Simulation summary

PET-MAD (a learned potential) gives one hydrogen atom migrating via Si⁰–Si⁺¹–O at the model D interface between SiO2 and (110) silicon (entry 16, with a 2.34 Å Si–Si bond and a 128° Si–O–Si angle) an energy change in the hop of -0.439 eV and a migration barrier of 0.396 eV.
PET-MAD (a learned potential) gives the Ge diffusion step along the Si¹⁺–Se–Si⁴⁺ linkage (Se-for-O substitution) at the interface between Si(110) and SiO2 (model A, +4.0% strain, crossing site 28, Si–O–Si angle of 150°) an energy change in the hop of 0.202 eV and a migration barrier of 0.815 eV.
hybrid DFT (HSE06) gives O hop in a-SiO2 with VO (path Ge→CH2→Si⁴⁺, Ge in place of Si³⁺, CH2 in place of O, across site 42, θ(Si-O-Si) = 155°) an energy change in the hop of -0.753 eV and a migration barrier of 1.81 eV.
PET-MAD (a learned potential) predicts that the Ca atom diffusing along Si⁰–Si²⁺–O at the interface of SiO2 with (001)-oriented Si (model A, entry no. 12, Si–Si length 2.33 Å, Si–O–Si angle 138°) has an energy change in the hop of 0.582 eV and a migration barrier of 0.582 eV.